1. isolated Pd adatom at the A-type step (square microfacet) of Zn(0001): DFT-PBEsol (remark: the same calculation in r2SCAN+rVV10 missed its lab check on barriers; the adatom is metastable, as it's lower once it enters or rearranges the surface) hopping barrier along the step's foot 0.214 eV
2. a single Sn adatom at a close-packed step of Ta(110): r2SCAN+rVV10 (remark: this method missed its lab check on barriers; the slab's magnetism may be an artefact) hopping barrier along the step's foot 0.406 eV